DFT results

1. In$_3$GaN$_4$(110) slab (Pmn2$_1$): r2SCAN+rVV10 E$_{surf}$ 1.80 J/m²